DFT results

Q: What does r2SCAN on HSE06 geometries give for a defect pair of Al at the Hf position and Ta at the Hf position in monoclinic HfO2 (P21/c, monoclinic) (charge +1, spin 1/2, about C1 symmetry, nucleus: O with 1 Al at 1.84 Å and 2 Hf at 2.04 to 2.14 Å, 2.64 Å from the atom with the most spin) (remark: a lower, rearranged state exists; in a test radical the isotropic part was over 25% off the all-electron value)?
A: The ¹⁷O Fermi contact term is -12.8 MHz and the ¹⁷O anisotropic HFCC A_aniso (A∥ = A_iso + 2A_aniso) is -11.5 MHz.

Task: estimate the r2SCAN on HSE06 geometries result for a defect pair of Nb at the Zr position and an O interstitial in monoclinic ZrO2 (P21/c, monoclinic) (charge 0, spin 1/2, about C1 symmetry, nucleus: O with 3 Zr at 2.04 to 2.18 Å, 2.56 Å from the atom with the most spin) (remark: this charge is never the stable one; in a test radical the isotropic part was over 25% off the all-electron value).
Answer: ¹⁷O Fermi contact term -9.05 MHz and ¹⁷O anisotropic HFCC A_aniso (A∥ = A_iso + 2A_aniso) -5.98 MHz